At the DFT-r2SCAN level, Pt2SeS2Te (space group P1, no. 1) (remark: doubtful: it includes the strain energy of another functional's geometry) shows an energy of mixing from Pt2Se3Te and Pt2S3Te in the Cm structure of 12.90 meV/atom.